DFT-PBE gives the (100) surface of KMnP [P4/nmm] (5.7 Å film) (remark: not the ground state) a mean distance to the nearest neighbour of 2.584 Å, a distance between the film's outermost nuclei of 4.434 Å and a shortest distance between two atoms of 2.213 Å.
DFT-PBE gives Be2MgN2 [P-3m1] a calculated band gap of 4.10 eV.
DFT-PBEsol predicts that a (11-20) slab of Zr2CSn MAX phase [P63/mmc] (film 6.7 angstroms in thickness) has a work function of 3.31 eV.
DFT-r2SCAN predicts that BiSb7 [R3m] has a lattice constant a of 8.751 Å and a lattice constant c of 11.71 Å.
DFT-r2SCAN predicts that a (100) slab of Mo2TiHfSi4 [C2/m] (film 18.8 angstroms in thickness) has a work function of 3.90 eV.
PBEsol+D3(BJ) gives a neutral Al vacancy (site 1 of 4) in GaAl4P4As [Cm] (30-atom cell, from the pure elements) (remark: doubtful: it includes the strain energy of another functional's geometry) a defect formation energy of 5.29 eV.
DFT-r2SCAN predicts that neutral interstitial Sb (Sb_i) in Al4GaSb5 [Imm2] (vs. pure elements, 30 atoms/cell) has a defect formation energy of 3.56 eV.
PET-OMat-S (machine-learned potential) gives Cu2Co [P-3m1] an energy of formation of 0.10 eV/atom.
DFT-r2SCAN gives a (110) slab of NiSiAs [F-43m] (film 9.9 angstroms in thickness) a density of states within about 0.2 eV of the Fermi level of 0.427 states/eV per atom.
DFT-PBEsol gives a neutral Sb vacancy defect (Vac_Sb) in La2Sb [I4/mmm] (supercell of 30 atoms) a mean outward shift of the defect site's first shell of neighbours of 0.022 Å and a largest shift of a host atom of 0.058 Å.
DFT-HSE06 gives a (001)-oriented film of Al2Si2O7 (~9 Å thick, indexed on the ordered crystal's axes, outermost Al replaced by In) an ionization energy of 5.98 eV.
PET-OMat-S+D3(BJ) (machine-learned potential) gives ZrHf2S6 [C2/m] an energy of formation of -1.70 eV/atom.
DFT-r2SCAN predicts that ReMo3S5Te2Se [Pm] (remark: doubtful: it includes the strain energy of another functional's geometry) has an energy of formation of -0.59 eV/atom.
DFT-PBEsol gives a (100) slab of NiCoGeSi [P21] (film 13.7 angstroms in thickness) a work function of 4.77 eV.
PBE+D3 predicts that a sheet of Sb4SeTe5 [C2/m] (2 layers) has an electron affinity of 4.39 eV.
DFT-PBEsol predicts that a (100) slab of Co2ThAs2 [P4/nmm] (film 8.3 angstroms in thickness) has a surface energy of 1.46 J/m2.
PET-MAD-S 1.6+D3(BJ) (machine-learned potential) predicts that neutral antisite As on the Ga sublattice (As_Ga) (site 1 of 7) in Ga7As3Sb4 [P1] (vs. pure elements, 28 atoms/cell) has a defect formation energy of 1.77 eV.
DFT-PBE gives a (100) slab of MoTa [Cmmm] (film 6.4 angstroms in thickness) a density of states within about 0.2 eV of the Fermi level of 1.742 states/eV per atom.
DFT-PBEsol gives PtCoSi4 [P4/mmm] a density of states within about 0.4 eV of the Fermi level of 0.217 states/eV per atom.
HSE06@PBE gives an ultrathin sheet of ZrSSe [P3m1] (5L) a calculated band gap of 1.28 eV. In experiments on ZrSSe (P-3m1), the band gap is 1.46 eV (single crystal, n-type, approximate).
DFT-r2SCAN predicts that a (101) slab of Ni2KSe2 [I4/mmm] (film 11.1 angstroms in thickness) has a density of states within about 0.2 eV of the Fermi level of 1.048 states/eV per atom.
DFT-PBE gives a neutral Ge vacancy defect (Vac_Ge) in Ge2Si3O10 [C2] (supercell of 30 atoms) a mean outward shift of the defect site's first shell of neighbours of -0.340 Å and a largest shift of a host atom of 1.279 Å.
r2SCAN+D3(BJ)-ATM gives a (100) slab of ZrBaO3 [I4/mcm] (film 6.0 angstroms in thickness) an electron affinity of 0.87 eV.
DFT-PBEsol gives HfTi2SiO8 [Pm] an energy of formation of -3.05 eV/atom.